GaBiS2 (R-3m) by MACE-MPA-0 (machine-learned potential) → elastic constant C44 30.23 GPa, Poisson's ratio (Hill average) 0.306, longitudinal speed of sound in a polycrystal 3.464 km/s, transverse speed of sound in a polycrystal 1.830 km/s, elastic Debye temperature 208.2 K